r2SCAN with HSE06 band edges predicts that antimony substituting for gallium (SbGa) in α-gallia (each chemical potential set to the energy per atom of the pure element) (remark: not checked against measurements) has a formation energy with Fermi level in mid gap of 1.20 eV and a most stable charge with Fermi level in mid gap of 2 e. PBEsol on r2SCAN geometries gives Y substituting for Ta in amorphous Ru50Ta50 (unweighted average over sites) (remark: not checked against measurements; a learned potential made the glass; only 1 site gave a value; sites were chosen for an easy hop of the host's atom) a binding energy to a neighbouring Ta vacancy (positive if they attract) of 0.42 eV and a barrier to hop into a neighbouring Ta vacancy of 0.38 eV.